compound; system; method; remark; adsorption energy of the intact molecule, negative when bound [eV]
amorphous HfO2 surface bearing 6.7 OH groups per nm²; "HfCl4 adsorbed on a full inhibitor layer of pivalic acid (bound by tBuCOOH + OH* → C5H9O2* + H2O; 3.3 per nm²), less one molecule per cell,, surface cell area 1.19 nm²"; optB88-vdW//r2SCAN+rVV10; "not checked against measurements; includes a rearrangement of the surface; one patch of a glass that a learned potential made"; -1.95
methylated amorphous SiO2 with 2.8 Si-CH3/nm² and 1.4 OH/nm² (model of SiOCH); "bis(acetylacetonato)dicarbonylruthenium adsorbed on a full inhibitor layer of acetic acid (bound by AcOH + OH* → C2H3O2* + H2O; 0.7 per nm²), surface cell area 1.45 nm²"; ωB97M-V//r2SCAN+rVV10; "not checked against measurements; crowded by its periodic images; one patch of a glass that a learned potential made; the slab may have a lower form"; -1.04
O-precovered Mo(110) (θ = 0.5 ML, threefold hollows, 2×1 structure); "MoO2Cl2 adsorbed on a full inhibitor layer of (dimethylamino)trimethylsilane (bound by SiMe3(NMe2) → SiC3H9* + C2H6N*; 1.1 per nm²), less one molecule per cell,, surface cell area 1.82 nm²"; r2SCAN+rVV10; not checked against measurements; -2.59
bare (111) face of copper; "dicobalt hexacarbonyl tert-butylacetylene adsorbed on a full inhibitor layer of aniline (bound by aniline → C6H6N* + ½ H2; 5.4 per nm²), less one molecule per cell,, surface cell area 1.48 nm²"; optB88-vdW//r2SCAN+rVV10; not checked against measurements; -1.06
bare (110) face of tungsten; "SiH3(NSi2H6) adsorbed on a full inhibitor layer of aniline (bound by aniline → C6H6N* + ½ H2; 2.7 per nm²), less one molecule per cell,, surface cell area 1.48 nm²"; optB88-vdW//r2SCAN+rVV10; not checked against measurements; -3.12
pristine TiN(100); "bis(ethylcyclopentadienyl)ruthenium adsorbed on a full inhibitor layer of iodoethane (bound by EtI → C2H5* + I*; 1.7 per nm²), less one molecule per cell,, surface cell area 1.78 nm²"; optB88-vdW//r2SCAN+rVV10; not checked against measurements; -1.62
Ru(0001), with a quarter layer of O in hcp hollows (2×2); "HfCl4 adsorbed on a full inhibitor layer of butanethiol (bound by BuSH → C4H9S* + ½ H2; 5.7 per nm²), 1.76 nm² cell"; rev-vdW-DF2//r2SCAN+rVV10; not checked against measurements; -0.29
amorphous Al2O3 surface bearing 7.2 OH groups per nm²; bis(2,4-dimethylpentadienyl)ruthenium adsorbed, surface cell area 2.22 nm²; HSE06-D3(BJ)//r2SCAN+rVV10; "not checked against measurements; one patch of a glass that a learned potential made; the slab has a lower form"; -1.29
H-covered Co(0001) (1 ML, fcc sites); Mo(CO)6 adsorbed, surface cell area 0.84 nm²; rev-vdW-DF2//r2SCAN+rVV10; not checked against measurements; -0.35
amorphous RuO2 film on Ru(0001) bearing 3.8 OH/nm² (model of the native oxide on Ru); "H2 adsorbed on a full inhibitor layer of butanethiol (bound by BuSH + OH* → C4H9S* + H2O; 3.8 per nm²), surface cell area 1.57 nm²"; r2SCAN+rVV10; "this method missed its lab check on layers' densities and losses; a structure isn't fully relaxed; one patch of a glass that a learned potential made"; -0.42
(2×1)-reconstructed Si(100) with each dimer capped by one NH2 and one H (NH2 groups all on the same side of the row); Mo(CO)6 adsorbed, surface cell area 1.18 nm²; rev-vdW-DF2//r2SCAN+rVV10; not checked against measurements; -0.41
amorphous WO3 with 4.1 OH/nm² (model of the native oxide on W); "bis(ethylcyclopentadienyl)ruthenium adsorbed on a full inhibitor layer of 3-hexyne (bound by hexyne + H* → C6H11*; 2.7 per nm²), less one molecule per cell,, surface cell area 1.46 nm²"; rev-vdW-DF2//r2SCAN+rVV10; "not checked against measurements; one patch of a glass that a learned potential made"; -0.85